Computed values

| Compound | Case | Theory | Remark | Result |
|---|---|---|---|---|
| Σ11 (77-1)/(-5-57)[1-10] asymmetric tilt grain boundary in fcc Ir | - | PBEsol + Landauer transport | the same calculation in r2SCAN missed its lab check | AR 0.543 fΩ m²; mean probability of electron backscattering into the (77-1) grain for incidence from that grain 52.8 %; mean probability of electron backscattering into the (-5-57) grain for incidence from that grain 50.9 %; Landauer conductance divided by cross-sectional area 0.9538 ×10¹⁵ S/m² |
| asymmetric 53° grain boundary (-3 -15 1)/(-1 -15 3) in C49 ZrSi2 | - | LAK + Landauer transport | the same calculation in r2SCAN missed its lab check on pure metals' clean boundaries; a lower structure may exist | AR 5.52 fΩ m²; mean probability of electron backscattering into the (-3 -15 1) grain for incidence from that grain 60.0 %; mean probability of electron backscattering into the (-1 -15 3) grain for incidence from that grain 61.8 %; Landauer conductance divided by cross-sectional area 0.1105 ×10¹⁵ S/m² |
| twin boundary in TaN (WC-type, twin plane (10-15)) | - | r2SCAN + Landauer transport | this method missed its lab check on pure metals' clean boundaries; sensitive to the cell, as the crystal has few channels; may not be converged | AR 76.8 fΩ m²; average electron reflection coefficient 64.8 %; Landauer conductance divided by cross-sectional area 0.008439 ×10¹⁵ S/m² |
| L12 Al3Sc(111)/L12 Al3Sc(111) interface with 8.1 × 10¹⁴ F atoms/cm² | order bottom → top, close-packed rows parallel, leads in twin relation | r2SCAN + Landauer transport | this method missed its lab check on sharp joins of pure metals; an idealized interface; a lower structure may exist | AR 2.67 fΩ m²; average electron reflection coefficient 59.0 %; Landauer conductance divided by cross-sectional area 0.2212 ×10¹⁵ S/m² |